Compound; Symmetry; Theory; Compression modulus [GPa]
Rb2HgBr4; P21/m; r2SCAN+rVV10; 12
epsilon-Ag3Sn; Pmmn; r2SCAN; 90
LiBeN; P4/nmm; r2SCAN; 133
TiTa2V6; P-3m1; PBE; 179
TiPdP; P-62m; r2SCAN; 174
SrEuRu4Ge4; P4/mmm; r2SCAN; 93
M'-type lutetium tantalate; -; r2SCAN; 135
Rb2I3Br3; P21/m; r2SCAN+rVV10; 13